DFT results

In4Al2P3Sb2As [R3], -0.75% biaxial strain in the (10-10) plane
functional: DFT-r2SCAN
volume: 26.8 Å³ per atom

C₂F₆Se [P2₁/m]
functional: HSE06+D3
computed band gap: 4.37 eV

CsPbCO₃H [P-6m2], under an applied pressure of 1.5 GPa
functional: GLLB-SC
computed band gap: 2.79 eV

beta-GaS
functional: HSE06+D3
mean electron mass: 0.49 electron masses

KFeP [P4/nmm], under an applied pressure of 1.5 GPa
functional: DFT-PBEsol
density of states within about 0.2 eV of the Fermi level: 0.533 states/eV per atom

GaAl₃BP₅ [R3m]
functional: DFT-PBEsol
volume: 18.6 Å³ per atom

C₇H₇FN₂S [P-1], under an applied pressure of 2 GPa
functional: r²SCAN+D3(BJ)
hole mass (harmonic mean over directions): 2.865 m_e

Tl2CuCl2Br2 [I4/mmm], -1% biaxial strain in the (110) plane
functional: PBEsol+DMFT
largest lasting moment of a d shell in the paramagnet: 0.015 μB
largest instantaneous moment of a d shell: 0.206 μB
mass enhancement of the quasiparticles: 1.000

Ca₂In₃MnS₈ [R-3m]
functional: SevenNet-l3i5 (machine-learned potential)
elastic constant C44: 8.68 GPa
Poisson's ratio (Hill average): 0.424
longitudinal speed of sound in a polycrystal: 4.342 km/s
transverse speed of sound in a polycrystal: 1.577 km/s
elastic Debye temperature: 184.2 K

Sr₃Zn₆Sn₃PbGe₂ [Fmm2]
functional: DFT-PBEsol
density of states within about 0.4 eV of the Fermi level: 0.291 states/eV per atom

Nb6GaSn [Pm-3], on the lattice of Nb6AlGa
functional: MS2
density of states within about 0.2 eV of the Fermi level: 1.414 states/eV per atom

PbFCl, sheet
functional: HSE03
electron affinity: 3.58 eV

SrCu₂O₂ [I4₁/amd], biaxially strained by +1% in the (001) plane
functional: PET-OMat-S (machine-learned potential)
energy relative to the unstrained cell: 0.793 meV/atom
mean in-plane stress, positive in tension: 0.837 GPa

Y₂PdZnO₆ [R-3]
functional: LAK
remark: doubtful: it includes the strain energy of another functional's geometry
energy of formation: -2.44 eV per atom

LaCoNb2O7Br [P4/mmm], +0.75% biaxial strain in the (001) plane
functional: DFT-PBEsol
volume: 14.7 Å³ per atom

Mn₃Ir₁₃ [Amm2]
functional: PBEsol+DMFT
remark: not the ground state
largest lasting moment of a d shell in the paramagnet: 2.982 μB
largest instantaneous moment of a d shell: 3.355 μB